DFT results

At the HSE06 hybrid DFT level, BaSr₂Ca₂O₅ (C2/m) (remark: doubtful: it includes the strain energy of another functional's geometry) shows a mixing energy relative to BaSr₄O₅ and BaCa₄O₅ in the C2/m structure of 14.20 meV atom⁻¹.